DFT results

| compound | symmetry | system | method | remark | theoretical band-gap energy [eV] | measured |
|---|---|---|---|---|---|---|
| Ga4P3Sb | R3m | - | HSE06+D4 | - | 0.5 | - |
| romarchite (SnO) | - | - | vdW-DF-cx | doubtful: the gap is so narrow that the bands may be crossed or inverted | 0.1 | band gap = 0.7 eV (indirect, optical absorption) |
| K4ZnCSe | R3m | -3% biaxial strain in the (0001) plane, other dimensions held | PBE | - | 0.0 | - |
| TaVO5 | I4mm | - | PW91 | - | 0.2 | - |